DFT results

Task: estimate the MACE-MPA-0 (machine-learned potential) result for Ba4PO (#10).
Answer: enthalpy of formation -1.18 eV per atom